DFT results

When an O vacancy with 2 N in place of 2 O beside it near the interface of amorphous SiO2 on amorphous InGaZnO4 (model 2) (1.3 Å into the amorphous InGaZnO4 from interface 2) is calculated with hybrid DFT (HSE06) (remark: one site in one model; the defect moves or rebonds away from this site), the net spin moment (charge state +3) is 1 μB and the largest Hirshfeld spin of one atom, on N (charge state +3) is 0.46 μB.